{"compound": "Co1 Cu1 Ru2", "space_group": "P6̄m2", "system": "(112̄0) surface, 6.5 Å film", "method": "PET-OMat-S (machine-learned potential)", "surface energy σ [J m-2]": 2.43}
{"compound": "ZrTa3Ga2", "space_group": "Fmm2", "system": "(110) surface, 6.7 Å film", "method": "r2SCAN meta-GGA", "surface energy σ [J m-2]": 2.35}
{"compound": "Cd2 Mg2 S5 Zn1", "space_group": "Cm", "system": "(010) surface, 4.0 Å film", "method": "DFT (PBEsol)", "surface energy σ [J m-2]": 0.44}
{"compound": "Rb2CaZn2S4", "space_group": "C2/m", "system": "(010) surface, 7.9 Å film", "method": "PET-OMat-S (machine-learned potential)", "surface energy σ [J m-2]": 0.48}
{"compound": "Ge2 Pd3 Pt1", "space_group": "C2/c", "system": "(001) surface, 7.6 Å film", "method": "HSEsol", "remark": "doubtful: it includes the strain energy of another functional's geometry", "surface energy σ [J m-2]": 1.45}
{"compound": "Ag1 Ge2 Hf1", "space_group": "P4/nmm", "system": "(101) surface, 3.6 Å film", "method": "SevenNet-l3i5 (machine-learned potential)", "surface energy σ [J m-2]": 1.27}
{"compound": "Al1 Pt5", "space_group": "P4/mmm", "system": "(110) surface, 9.8 Å film", "method": "MEAM (force field)", "surface energy σ [J m-2]": 2.15}
{"compound": "Au3 Cu2 Pd3", "space_group": "Immm", "system": "(100) surface, 3.9 Å film", "method": "r2SCAN meta-GGA", "surface energy σ [J m-2]": 1.58}
{"compound": "IrCoGe4", "space_group": "P4/mmm", "system": "(101) surface, 13.3 Å film", "method": "HSE06 hybrid DFT", "remark": "doubtful: it includes the strain energy of another functional's geometry", "surface energy σ [J m-2]": 0.96}
{"compound": "IrNi2", "space_group": "I4/mmm", "system": "(001) surface, 20.6 Å film", "method": "HSE12", "remark": "doubtful: it includes the strain energy of another functional's geometry", "surface energy σ [J m-2]": 2.31}
{"compound": "Al1 W1", "space_group": "P4/nmm", "system": "(100) surface, 13.0 Å film", "method": "r2SCAN meta-GGA", "surface energy σ [J m-2]": 2.91}
{"compound": "Al1 Ga1 Se3", "space_group": "R3c", "system": "(112̄0) surface, 6.4 Å film", "method": "r2SCAN meta-GGA", "remark": "doubtful: it includes the strain energy of another functional's geometry", "surface energy σ [J m-2]": 0.32}
{"compound": "CdZn3S2Se2", "space_group": "Cm", "system": "(010) surface, 4.0 Å film", "method": "SOGGA", "remark": "doubtful: it includes the strain energy of another functional's geometry", "surface energy σ [J m-2]": 0.34}
{"compound": "V (vanadium)", "space_group": "Im3̄m", "system": "(112̄0) surface, 10.7 Å film", "method": "HSE06 hybrid DFT", "remark": "doubtful: it includes the strain energy of another functional's geometry", "surface energy σ [J m-2]": 2.61, "measured": "V (bcc, Im-3m): mean surface energy = 2.5 J/m²"}
{"compound": "Pt1 S1 Si1", "space_group": "Pca2₁", "system": "(100) surface, 5.8 Å film", "method": "WC", "remark": "doubtful: it includes the strain energy of another functional's geometry", "surface energy σ [J m-2]": 0.76}
{"compound": "C1 Te2 Y4", "space_group": "C2/m", "system": "(110) surface, 10.9 Å film", "method": "BEEF-vdW", "remark": "doubtful: it includes the strain energy of another functional's geometry", "surface energy σ [J m-2]": 0.99}
{"compound": "Ba2 Mg1 Sr1", "space_group": "P4mm", "system": "(110) surface, 12.0 Å film", "method": "HSE06 hybrid DFT", "remark": "doubtful: it includes the strain energy of another functional's geometry", "surface energy σ [J m-2]": 0.35}
{"compound": "Rh1 Ta1", "space_group": "P2/m", "system": "(001) surface, 11.3 Å film", "method": "TM", "remark": "doubtful: it includes the strain energy of another functional's geometry", "surface energy σ [J m-2]": 2.73}
{"compound": "BaYCo4P4", "space_group": "P4/mmm", "system": "(101) surface, 10.6 Å film", "method": "DFT (PBEsol)", "surface energy σ [J m-2]": 1.40}
{"compound": "TiNb2N3", "space_group": "P-6m2", "system": "(11-20) surface, 8.7 Å film", "method": "r2SCAN meta-GGA", "surface energy σ [J m-2]": 2.93}
{"compound": "Sc2BiSbO8", "space_group": "Cmmm", "system": "(010) surface, 3.5 Å film", "method": "HISS", "remark": "doubtful: it includes the strain energy of another functional's geometry", "surface energy σ [J m-2]": 1.06}
{"compound": "Co1 Pd1 Zn2", "space_group": "P4/mmm", "system": "(110) surface, 6.2 Å film", "method": "DFT (PBEsol)", "surface energy σ [J m-2]": 1.82}
{"compound": "Ir1 Pt1 Si2 Zr2", "space_group": "Pmn2₁", "system": "(010) surface, 13.1 Å film", "method": "DFT (PBEsol)", "surface energy σ [J m-2]": 2.61}
{"compound": "Ba2SbSnP", "space_group": "P21/m", "system": "(010) surface, 9.2 Å film", "method": "DFT-LDA", "remark": "doubtful: it includes the strain energy of another functional's geometry", "surface energy σ [J m-2]": 0.57}